Relaxed structures from a DFT study of an ordered monolayer of the thiol C11H25NS (R-SH → RS* + ½ H2, R = 11-aminoundecyl) on bare Mo(110)

They can include metastable forms, forms that only their symmetry keeps from distorting, and reference structures, such as a clean host or a free molecule. Many lattices were held, and may come from another functional. Learned potentials proposed many of the starting structures, and made any amorphous part.

A slab (11 C, 24 H, 12 Mo, 1 N and 1 S atoms), relaxed in rev-vdW-DF2 with the first 6 atoms held:
49
Lattice="0.9076 5.1342 0 -3.6304 2.5671 0 0 0 42" pbc="T T F"
Mo -1.815 1.284 1
Mo -2.723 3.851 1
Mo 0 3.851 1
Mo 0 0 3.223
Mo -0.908 2.567 3.223
Mo -1.815 5.134 3.223
Mo -1.799 1.309 5.439
Mo -0.018 3.826 5.437
Mo -2.723 3.851 5.456
Mo 0.897 5.124 7.578
Mo -1.804 5.153 7.575
Mo -0.913 2.571 7.751
S -2.676 3.822 9.374
C -2.54 3.642 11.232
H -2.804 6.973 11.231
H -1.549 3.189 11.402
H -1.003 0.724 11.634
H -2.534 4.665 11.644
C -0.03 0.221 11.801
C -3.448 2.509 13.293
H -2.476 1.996 13.429
H -0.12 3.282 13.388
H -3.356 3.469 13.838
H -0.987 4.757 13.826
C -0.014 4.238 13.937
C 0.246 3.946 15.415
H -0.97 2.157 15.527
H -2.412 5.993 15.519
H -1.82 3.635 15.985
H 0.36 4.902 15.964
C -0.849 3.11 16.079
H 0.396 2.281 17.644
C -0.573 2.81 17.552
H -0.895 6.166 17.663
H -2.637 2.515 18.131
H -0.445 3.762 18.104
C -1.67 1.981 18.219
C -1.396 1.672 19.691
H -0.443 1.113 19.774
H -1.768 5.06 19.8
H -1.236 2.615 20.248
H -2.566 6.566 20.269
C -1.613 6.009 20.352
C -1.359 5.697 21.823
H -0.443 5.073 21.914
H -2.732 4.167 21.961
H -2.071 1.504 22.368
N -2.547 5.065 22.422
H -2.371 4.843 23.405

A slab (11 C, 24 H, 12 Mo, 1 N and 1 S atoms), relaxed in rev-vdW-DF2 with the first 6 atoms held:
49
Lattice="0.9076 5.1342 0 -3.6304 2.5671 0 0 0 42" pbc="T T F"
Mo -1.815 1.284 1
Mo -2.723 3.851 1
Mo 0 3.851 1
Mo 0 0 3.223
Mo -0.908 2.567 3.223
Mo -1.815 5.134 3.223
Mo 0.011 3.86 5.436
Mo -1.814 1.283 5.456
Mo -2.717 3.844 5.455
Mo -0.904 2.54 7.624
Mo -1.815 5.115 7.626
Mo 0.903 5.111 7.619
S -2.223 1.66 9.481
H -3.047 3.635 10.581
C -2.767 2.647 10.984
H -0.706 3.031 11.444
H -2.759 7.29 11.393
C -1.631 2.758 11.988
H -1.44 1.773 12.456
H -2.058 4.792 12.571
C -1.908 3.812 13.065
H -2.861 3.583 13.581
H 0.171 4.132 13.576
C -0.785 3.926 14.096
H -0.647 2.948 14.599
H -1.159 5.986 14.642
C -1.032 5.008 15.147
H -3.492 2.741 15.678
H -1.994 4.81 15.659
C 0.082 5.115 16.188
H -1.188 2.046 16.73
H 0.204 4.138 16.695
C -1.071 1.067 17.236
H -1.13 6.01 17.742
H -2.624 3.925 17.777
C 0.039 1.166 18.282
H -3.476 2.754 18.786
H -0.306 3.231 18.826
C -0.204 2.251 19.332
H -1.18 2.071 19.826
H -1.755 5.041 19.886
C -2.732 4.896 20.388
H -2.654 3.936 20.931
H 0.586 4.414 20.854
C -2.939 6.017 21.403
H -0.261 3.304 21.941
H -0.967 6.268 21.961
N -1.86 6.022 22.397
H -2.037 6.719 23.124

A slab (11 C, 24 H, 12 Mo, 1 N and 1 S atoms), relaxed in rev-vdW-DF2 with the first 6 atoms held:
49
Lattice="0.9076 5.1342 0 -3.6304 2.5671 0 0 0 42" pbc="T T F"
Mo -1.815 1.284 1
Mo -2.723 3.851 1
Mo 0 3.851 1
Mo 0 0 3.223
Mo -0.908 2.567 3.223
Mo -1.815 5.134 3.223
Mo -2.723 3.861 5.447
Mo -0.918 6.41 5.438
Mo 0.001 3.849 5.457
Mo -0.003 0.014 7.622
Mo -0.915 2.578 7.624
Mo -1.817 5.142 7.625
S 0.408 3.541 9.446
H -1.676 4.938 10.93
H -0.185 1.099 11.072
C -2.63 5.462 11.109
C -0.06 1.99 11.717
H -1.037 2.512 11.701
H -2.437 6.357 11.724
C 0.275 1.578 13.154
H -2.392 3.599 13.172
H -0.058 4.933 13.212
C -0.813 0.722 13.805
H -1.778 1.265 13.762
H 0.436 2.487 13.767
H -3.17 2.384 15.308
H -0.825 3.704 15.34
C 0.401 5.489 15.257
H -0.361 1.283 15.845
C -0.687 4.64 15.916
H -1.656 5.174 15.853
H 0.576 3.766 17.443
C -0.393 4.299 17.377
H -1.621 2.517 17.467
C -1.485 3.457 18.038
H -2.452 3.992 17.965
H -0.256 5.237 17.951
C -1.2 3.126 19.503
H -0.247 2.566 19.572
H -1.569 6.511 19.606
H -3.273 2.878 20.09
H -1.035 4.062 20.071
C -2.32 2.322 20.163
C -2.055 2.001 21.631
H -1.138 1.378 21.713
H -2.524 5.609 21.77
H -1.855 2.94 22.179
N -2.331 6.501 22.236
H -2.144 6.271 23.216

A slab (22 C, 48 H, 28 Mo, 2 N and 2 S atoms), relaxed in rev-vdW-DF2 with the first 14 atoms held:
102
Lattice="4.538 10.2683 0 -3.6304 2.5671 0 0 0 42" pbc="T T F"
Mo -1.815 1.284 1
Mo -2.723 3.851 1
Mo 0 3.851 1
Mo -0.908 6.418 1
Mo 1.815 6.418 1
Mo 0.908 8.985 1
Mo 3.63 8.985 1
Mo 0 0 3.223
Mo -0.908 2.567 3.223
Mo -1.815 5.134 3.223
Mo 0.908 5.134 3.223
Mo 0 7.701 3.223
Mo 2.723 7.701 3.223
Mo 1.815 10.268 3.223
Mo -2.738 3.825 5.435
Mo 0.904 8.995 5.377
Mo -1.805 1.286 5.452
Mo 0.014 3.879 5.459
Mo -0.911 6.413 5.463
Mo 1.813 6.419 5.497
Mo 3.628 8.977 5.477
Mo -0.917 2.585 7.615
Mo -1.833 5.111 7.589
Mo 0.022 7.747 7.588
Mo 2.734 7.697 7.593
Mo 1.787 10.263 7.604
Mo 4.528 10.26 7.683
Mo 0.904 5.151 7.806
S -0.839 6.403 9.366
S 3.038 11.268 9.41
H 0.271 11.246 10.712
H 2.178 8.924 11.007
H -0.144 4.208 11.123
C -0.673 6.292 11.225
C 3.362 10.721 11.172
H -0.149 0.784 11.399
H -1.861 4.507 11.36
H 0.334 6.685 11.447
C 3.185 9.223 11.358
C -0.857 4.854 11.672
H -1.426 6.974 11.653
H 2.658 11.296 11.797
H 0.331 9.337 12.484
H 2.235 6.993 12.793
C 3.381 8.832 12.826
H -0.136 2.584 13.019
C 3.242 7.336 13.107
C -0.68 4.666 13.181
H 0.752 11.733 13.164
H -1.859 2.862 13.292
H 0.325 5.022 13.484
H 2.658 9.387 13.454
C -0.85 3.206 13.594
H -1.404 5.299 13.73
H 0.413 7.507 14.336
H -1.314 7.739 14.636
C -0.173 9.578 14.586
H -0.106 0.864 14.846
C -0.308 8.097 14.935
H 0.833 9.931 14.891
C -0.656 2.943 15.085
H 2.711 11.395 15.147
H 2.741 7.595 15.195
C -0.815 1.467 15.447
H 0.351 3.29 15.392
H -1.375 3.549 15.669
H 0.465 5.733 16.209
C -0.094 7.814 16.422
H -1.26 5.996 16.485
H 0.917 8.16 16.718
H 0.85 11.925 16.668
C -0.252 6.341 16.794
C -0.604 1.168 16.93
H -0.805 8.42 17.017
H 2.759 9.627 16.958
H 0.41 1.503 17.227
C 3.77 9.957 17.271
H -1.309 1.767 17.537
H 0.416 3.96 18.063
H -1.303 4.279 18.327
C -0.063 6.06 18.285
H 0.807 10.112 18.458
C -0.288 4.591 18.641
H 0.958 6.358 18.594
H 2.72 7.861 18.732
C 3.966 9.637 18.754
H -0.758 6.695 18.869
C 0.105 10.724 19.059
H 1.356 12.495 19.071
H 3.269 10.254 19.355
H 0.192 2.259 19.904
C -0.125 4.29 20.126
H 0.612 8.351 20.235
N -0.457 2.88 20.398
H 0.899 4.583 20.444
C 0.267 10.366 20.531
H -0.828 4.918 20.705
N -0.047 8.945 20.749
H 1.288 10.656 20.862
H 3.189 8.396 21.133
H -0.352 2.67 21.394
H 0.054 8.697 21.737

A slab (22 C, 48 H, 28 Mo, 2 N and 2 S atoms), relaxed in rev-vdW-DF2 with the first 14 atoms held:
102
Lattice="-9.076 2.5671 0 -0.9076 -5.1342 0 0 0 42" pbc="T T F"
Mo -2.723 -3.851 1
Mo -9.076 -1.284 1
Mo -6.353 -1.284 1
Mo -3.63 -1.284 1
Mo -0.908 -1.284 1
Mo -7.261 1.283 1
Mo -4.538 1.284 1
Mo -7.261 -2.567 3.223
Mo -4.538 -2.567 3.223
Mo -1.815 -2.567 3.223
Mo -8.168 0 3.223
Mo -5.446 0 3.223
Mo -2.723 0 3.223
Mo 0 0 3.223
Mo -2.722 -3.831 5.449
Mo -9.082 -1.311 5.437
Mo -6.338 -1.271 5.439
Mo -4.552 1.275 5.441
Mo -3.627 -1.278 5.46
Mo -0.908 -1.286 5.474
Mo -7.265 1.28 5.455
Mo -4.562 -2.583 7.636
Mo -1.779 -2.591 7.646
Mo -7.227 -2.544 7.63
Mo -8.17 -0.01 7.622
Mo -5.445 0.002 7.602
Mo -2.718 0.011 7.642
Mo -0.943 -5.097 7.656
S -3.246 -1.601 9.41
S -7.642 1.554 9.377
H -2.597 -3.207 11.046
C -2.844 -2.137 11.147
H -9.452 -1.501 11.061
C -7.908 1.582 11.214
H -1.938 -1.572 11.42
H -8.848 1.024 11.35
H -4.917 -2.323 11.708
H -4.543 0.152 11.682
H -7.085 0.994 11.655
C -8.908 -2.143 11.781
H -7.895 -1.708 11.876
C -3.982 -1.904 12.129
C -4.19 -0.446 12.545
H -3.211 -0.012 12.837
H -1.013 -2.601 13.033
H -3.761 -2.501 13.035
H -0.681 0.038 12.967
C -9.638 -2.143 13.128
H -6.163 -0.688 13.413
H -6.571 -3.354 13.554
C -5.161 -0.328 13.723
C -0.653 -3.331 13.78
H -8.249 2.279 13.824
H -8.718 -0.419 14.073
C -5.283 1.074 14.318
H -4.832 -1.022 14.523
H -5.181 -3.691 14.59
H -2.57 -3.716 14.699
H -2.169 -1.226 14.745
C -1.586 -3.295 14.989
H -7.193 0.757 15.29
H -7.565 -1.905 15.427
C -1.788 -1.888 15.549
C -6.18 1.12 15.556
H -1.2 -3.961 15.784
H -0.807 -1.465 15.844
C -7.202 -2.625 16.185
H -5.799 0.405 16.311
H -3.726 -2.251 16.444
H -6.194 -2.269 16.477
H -3.351 0.229 16.514
C -2.741 -1.836 16.742
H -8.223 2.183 17.105
H -8.569 -0.475 17.243
C -2.93 -0.427 17.301
C -8.126 -2.587 17.403
H -2.368 -2.503 17.542
H -1.939 0.002 17.547
C -8.254 -1.196 18.023
H -6.854 1.839 18.17
H -5.363 -3.451 18.311
H -4.81 -0.814 18.307
H -7.259 -0.865 18.374
C -3.82 -0.378 18.543
H -1.158 -4.083 18.863
H -0.665 -1.622 18.948
C -4.002 1.039 19.086
C -9.243 -1.143 19.187
H -3.92 -3.655 19.317
H -3.381 -1.029 19.324
C -9.412 0.263 19.752
H -8.892 -1.823 19.988
H -8.422 0.635 20.093
H -5.851 0.628 20.133
C -4.87 1.096 20.337
N -6.012 -2.64 20.735
N -1.366 -2.276 20.805
H -5.114 -2.162 20.863
H -4.391 0.484 21.134
H -1.489 -1.323 21.157
H -1.068 -2.845 21.602
H -6.498 -2.595 21.634

A slab (22 C, 48 H, 28 Mo, 2 N and 2 S atoms), relaxed in rev-vdW-DF2 with the first 14 atoms held:
102
Lattice="-9.076 2.5671 0 -0.9076 -5.1342 0 0 0 42" pbc="T T F"
Mo -2.723 -3.851 1
Mo -9.076 -1.284 1
Mo -6.353 -1.284 1
Mo -3.63 -1.284 1
Mo -0.908 -1.284 1
Mo -7.261 1.283 1
Mo -4.538 1.284 1
Mo -7.261 -2.567 3.223
Mo -4.538 -2.567 3.223
Mo -1.815 -2.567 3.223
Mo -8.168 0 3.223
Mo -5.446 0 3.223
Mo -2.723 0 3.223
Mo 0 0 3.223
Mo -2.722 -3.831 5.449
Mo -9.081 -1.31 5.437
Mo -6.338 -1.271 5.439
Mo -4.552 1.275 5.441
Mo -3.628 -1.277 5.458
Mo -0.907 -1.286 5.475
Mo -7.264 1.28 5.454
Mo -4.562 -2.585 7.634
Mo -1.779 -2.592 7.646
Mo -7.227 -2.543 7.63
Mo -8.17 -0.01 7.623
Mo -5.445 0.002 7.604
Mo -2.719 0.012 7.641
Mo -0.944 -5.096 7.657
S -3.249 -1.601 9.407
S -7.64 1.554 9.377
H -2.601 -3.208 11.044
C -2.848 -2.137 11.144
H -9.46 -1.498 11.054
C -7.907 1.589 11.215
H -1.941 -1.572 11.416
H -8.844 1.027 11.353
H -4.921 -2.32 11.706
H -4.542 0.155 11.675
H -7.082 1.005 11.659
C -8.913 -2.135 11.776
H -7.902 -1.694 11.871
C -3.985 -1.902 12.125
C -4.19 -0.442 12.539
H -3.211 -0.01 12.83
H -1.02 -2.592 13.027
H -3.764 -2.497 13.033
H -0.687 0.048 12.962
C -9.644 -2.132 13.124
H -6.164 -0.677 13.407
H -6.566 -3.345 13.544
C -5.161 -0.32 13.717
C -0.658 -3.321 13.774
H -8.255 2.29 13.821
H -8.723 -0.408 14.065
C -5.278 1.084 14.309
H -4.835 -1.014 14.517
H -5.175 -3.685 14.579
H -2.574 -3.701 14.697
H -2.168 -1.213 14.747
C -1.589 -3.283 14.985
H -7.187 0.772 15.284
H -7.551 -1.89 15.411
C -1.786 -1.877 15.548
C -6.174 1.135 15.548
H -1.203 -3.952 15.778
H -0.804 -1.456 15.842
C -7.192 -2.609 16.173
H -5.793 0.422 16.305
H -3.722 -2.241 16.446
H -6.184 -2.255 16.464
H -3.346 0.237 16.524
C -2.737 -1.828 16.743
H -8.215 2.21 17.095
H -8.561 -0.449 17.22
C -2.925 -0.422 17.309
C -8.117 -2.561 17.389
H -2.362 -2.498 17.54
H -1.935 0.008 17.558
C -8.239 -1.166 18.001
H -6.846 1.869 18.161
H -5.367 -3.455 18.31
H -7.24 -0.833 18.338
H -4.806 -0.823 18.306
C -3.82 -0.38 18.548
H -1.134 -4.037 18.869
H -0.632 -1.581 18.94
C -4.017 1.034 19.092
C -9.213 -1.103 19.177
H -3.941 -3.655 19.341
H -3.38 -1.029 19.33
C -9.364 0.306 19.739
H -8.855 -1.783 19.975
H -5.886 0.618 20.098
H -8.364 0.676 20.055
C -4.91 1.085 20.327
N -6.059 -2.654 20.727
N -1.292 -2.225 20.816
H -5.165 -2.177 20.881
H -4.446 0.468 21.129
H -1.41 -1.268 21.16
H -0.972 -2.784 21.611
H -6.568 -2.614 21.614

A slab (11 C, 24 H, 16 Mo, 1 N and 1 S atoms), relaxed in rev-vdW-DF2 with the first 8 atoms held:
53
Lattice="-5.4456 0 0 -0.9076 -5.1342 0 0 0 42" pbc="T T F"
Mo -5.446 -3.851 1
Mo -2.723 -3.851 1
Mo -3.63 -1.284 1
Mo -0.908 -1.284 1
Mo -4.538 -2.567 3.223
Mo -1.815 -2.567 3.223
Mo -2.723 0 3.223
Mo 0 0 3.223
Mo -2.745 -3.872 5.44
Mo -5.438 -3.817 5.434
Mo -0.904 -1.291 5.449
Mo -3.629 -1.282 5.478
Mo -3.676 -5.098 7.634
Mo -0.906 -5.122 7.596
Mo -1.86 -2.574 7.642
Mo -4.476 -2.608 7.685
S -0.529 -1.517 9.358
H -2.299 -4.334 10.645
C -0.601 -1.127 11.179
H -2.613 -0.341 11.221
C -2.487 -5.119 11.406
H -5.014 -0.846 11.446
H -0.874 -2.057 11.705
H -3.196 -2.595 12.173
C -2.377 -4.498 12.8
H -4.384 -3.683 12.897
H -1.338 -4.146 12.954
C -3.339 -3.325 12.995
H -1.648 -0.127 13.581
H -4.026 -0.735 13.747
C -3.161 -2.628 14.343
H -2.119 -2.257 14.423
H -5.17 -1.84 14.516
C -4.127 -1.468 14.571
H -3.277 -3.367 15.159
H -5.701 -4.003 15.326
C -3.912 -0.759 15.909
H -2.873 -0.374 15.951
H -1.387 -5.128 16.077
C -5.795 -4.743 16.145
H -3.994 -1.488 16.737
H -1.069 -2.17 16.893
C -5.606 -4.04 17.489
H -4.577 -3.633 17.551
H -2.199 -3.303 17.64
C -1.166 -2.911 17.71
H -5.688 -4.781 18.307
H -1.942 -0.456 18.472
C -1.004 -2.201 19.048
H -5.411 -1.816 19.131
N -2.04 -1.167 19.204
H -1.135 -2.932 19.866
H -1.935 -0.679 20.097

A slab (11 C, 24 H, 16 Mo, 1 N and 1 S atoms), relaxed in rev-vdW-DF2 with the first 8 atoms held:
53
Lattice="3.6304 5.1342 0 -3.6304 2.5671 0 0 0 42" pbc="T T F"
Mo -1.815 1.284 1
Mo 0.908 1.284 1
Mo 0 3.851 1
Mo 2.723 3.851 1
Mo 0 0 3.223
Mo -0.908 2.567 3.223
Mo 1.815 2.567 3.223
Mo 0.908 5.134 3.223
Mo 0.008 3.84 5.408
Mo -1.824 1.29 5.459
Mo 0.912 1.29 5.474
Mo -0.909 6.414 5.473
Mo -3.627 2.566 7.647
Mo -0.88 2.56 7.636
Mo 1.789 2.592 7.584
Mo 0.924 5.108 7.631
S 1.384 6.692 9.439
H 2.287 3.648 10.503
H 0.23 0.422 11.026
C 0.549 7.068 11.082
H -0.242 5.07 11.284
C -0.608 6.114 11.327
H -2.292 1.838 11.846
H 0.445 2.883 12.14
C 2.333 3.804 12.669
H 1.943 4.84 12.694
H -2.041 4.357 12.931
C 1.194 2.824 12.955
H -0.552 6.31 13.486
H -1.353 2.098 13.844
C 0.519 3.078 14.303
H 0.101 4.103 14.32
H -0.161 1.048 14.622
C -0.581 2.073 14.639
H 1.287 3.054 15.102
H 0.513 6.49 15.498
C -1.249 2.326 15.992
H -1.67 3.351 16.006
H 1.689 5.428 16.278
C 1.274 6.455 16.303
H -0.486 2.3 16.795
H -1.304 5.78 17.095
C 0.582 6.69 17.647
H -3.446 2.589 17.677
H -0.158 4.663 17.858
C -0.551 5.697 17.902
H 1.334 6.623 18.458
H -2.106 4.025 19.225
C -1.256 5.9 19.237
N 1.218 2.428 19.347
H 2 4.371 19.306
H -0.515 5.774 20.058
H 0.794 2.49 20.275

A slab (11 C, 24 H, 16 Mo, 1 N and 1 S atoms), relaxed in rev-vdW-DF2 with the first 8 atoms held:
53
Lattice="5.4456 0 0 -1.8152 5.1342 0 0 0 42" pbc="T T F"
Mo 0.908 1.284 1
Mo 3.63 1.284 1
Mo 0 3.851 1
Mo 2.723 3.851 1
Mo 0 0 3.223
Mo 2.723 0 3.223
Mo -0.908 2.567 3.223
Mo 1.815 2.567 3.223
Mo 3.649 1.279 5.407
Mo 0.913 1.283 5.48
Mo 2.723 3.846 5.477
Mo -0.005 3.856 5.453
Mo 1.864 2.527 7.578
Mo 5.367 0.053 7.657
Mo -0.895 2.548 7.66
Mo 0.925 5.108 7.652
S -0.447 4.217 9.432
H 4.769 0.856 10.553
C -0.723 4.912 11.147
H 1.811 0.612 11.177
C 5.125 0.266 11.422
H 2.616 4.544 11.52
H -0.395 4.134 11.857
H 3.317 2.248 12.152
H 0.357 1.987 12.53
C -0.345 1.143 12.68
C 3.719 1.696 13.026
H 3.019 0.858 13.206
H 0.049 0.575 13.546
H 1.94 3.726 13.767
H -1.014 3.454 14.073
C 3.734 2.611 14.251
C 2.358 3.163 14.625
H 1.661 2.32 14.801
H 4.151 2.057 15.115
H 2.396 0.034 15.398
H 3.077 4.91 15.683
C 2.385 4.064 15.859
C 1.011 4.607 16.252
H 0.318 3.76 16.427
H 2.812 3.5 16.712
H 1.052 1.472 16.987
H 3.557 1.214 17.303
C 2.854 0.377 17.486
C 1.483 0.941 17.86
H 0.785 0.114 18.092
H 1.449 4.951 18.348
H -0.186 2.947 18.583
H 2.268 2.701 18.84
C 1.53 1.903 19.051
N 0.262 2.544 19.412
H -0.393 1.858 19.796
H 1.903 1.37 19.943
